Computed values

Nb5WC3 [P3m1, no. 156], zirconium dopant on a tungsten site (Zr_W), 1/4 substitution; r²SCAN; ΔE_sub -0.93 eV